DFT results

| formula | symmetry | functional | volume [Å³/atom] |
|---|---|---|---|
| Ta4SnC2As | P-6m2 | LDA | 14 |